{"compound": "ordered Al0.5In1.5S3", "space_group": "Cm", "method": "WC", "remark": "doubtful: it includes the strain energy of another functional's geometry", "ΔH_mix relative to In2S3 (I41md) and Al2S3 (I41md) [meV per atom]": -2.667}